* AuSrSi (P6_3/mmc): r2SCAN cell volume per atom 24.6 Å³/atom